SevenNet-l3i5 (machine-learned potential) gives Ni4S [P-421c, tetragonal] an elastic constant C44 of 52.60 GPa, a highest zone-center phonon frequency of the computed cell of 373.6 cm-1, a ν (Hill average) of 0.348, a longitudinal acoustic velocity (polycrystalline average) of 5.356 km s⁻¹, a transverse sound velocity v_t of the polycrystalline aggregate of 2.586 km s⁻¹ and a θ_D from elastic constants of 386.7 K.

PET-MAD-S 1.6+D3(BJ) (machine-learned potential) gives Pt2S7Se3Sn3 [P3m1, trigonal] an elastic constant C44 of 14.95 GPa and a ν (Hill average) of 0.255.

SevenNet-0 (machine-learned potential) predicts that ordered Hf0.5Zr1.5PbAs [P3m1, trigonal] (constrained to the HfZr3Sb2As2 lattice) has an elastic constant C44 of 63.60 GPa and a ν (Hill average) of 0.390.

PET-OMat-S (machine-learned potential) gives La3Mg3NiPd2 [P-62m, hexagonal] an elastic constant C44 of 28.32 GPa, a ν (Hill average) of 0.349, a longitudinal acoustic velocity (polycrystalline average) of 3.712 km s⁻¹, a transverse sound velocity v_t of the polycrystalline aggregate of 1.786 km s⁻¹ and a θ_D from elastic constants of 208.3 K.

MACE-MPA-0 (machine-learned potential) gives Al2InZr [P4/mmm, tetragonal] an elastic constant C44 of 59.48 GPa, a ν (Hill average) of 0.284, a longitudinal acoustic velocity (polycrystalline average) of 5.193 km s⁻¹, a transverse sound velocity v_t of the polycrystalline aggregate of 2.850 km s⁻¹ and a θ_D from elastic constants of 355.4 K.

PET-MAD-S 1.6 (machine-learned potential) gives KNaPo [P4/nmm, tetragonal] an elastic constant C44 of 8.31 GPa, a ν (Hill average) of 0.259, a longitudinal acoustic velocity (polycrystalline average) of 2.610 km s⁻¹, a transverse sound velocity v_t of the polycrystalline aggregate of 1.488 km s⁻¹ and a θ_D from elastic constants of 148.2 K.

SevenNet-0 (machine-learned potential) gives KLi2AcBi2 [P-3m1] an elastic constant C44 of 10.35 GPa, a ν (Hill average) of 0.285, a longitudinal acoustic velocity (polycrystalline average) of 2.527 km s⁻¹, a transverse sound velocity v_t of the polycrystalline aggregate of 1.386 km s⁻¹ and a θ_D from elastic constants of 144.5 K.

SevenNet-l3i5 (machine-learned potential) gives Ag2Cu7 [P-31m, trigonal] an elastic constant C44 of 29.36 GPa, a ν (Hill average) of 0.388, a longitudinal acoustic velocity (polycrystalline average) of 4.383 km s⁻¹, a transverse sound velocity v_t of the polycrystalline aggregate of 1.875 km s⁻¹ and a θ_D from elastic constants of 265.9 K.